MS0 gives Y2SnN in P63/mmc a density of states N(E) averaged over approximately EF ± 0.4 eV of 0.331 states/eV per atom. HSE predicts that a W-for-Ti substitution (W_Ti) (15-fold site) in orthorhombic Ti3SnN in Cmcm (1-in-18 replacement) has a density of states N(E) averaged over approximately EF ± 0.4 eV of 0.419 states/eV per atom.